Crystal & Symmetry & Functional & Remark & Total energy with respect to the Pmmn-ordered phase [meV atom⁻¹] \\
\hline
RuMnNb₄ & No. 51 & r²SCAN-L & doubtful: it includes the strain energy of another functional's geometry & 4.714 \\
MoNbS4 & Amm2 & r²SCAN+D3(BJ) & doubtful & 7.259 \\
Pt₂GeSn & No. 51 & HSE & doubtful: it includes the strain energy of another functional's geometry & 51.62 \\
Au2SnBi & Amm2 & PET-MAD-S 1.6 (machine-learned potential) & - & 11.26 \\
Sc₂GeSe & No. 69 & SevenNet-l3i5 (machine-learned potential) & - & -7.724 \\
ReTaTe₄ & No. 51 & optB88-vdW & doubtful: it includes the strain energy of another functional's geometry & 2.873 \\
La₂AsSe & No. 123 & DFT-LDA & doubtful: it includes the strain energy of another functional's geometry & -0.688 \\
TeSeO₄ & No. 25 & r²SCAN+D3(BJ) & doubtful: it includes the strain energy of another functional's geometry & 4.782 \\
NiSi & No. 47 & LAK & doubtful: it includes the strain energy of another functional's geometry & 155.0 \\
Mg₂SSe & No. 69 & r²SCAN & - & 0.127 \\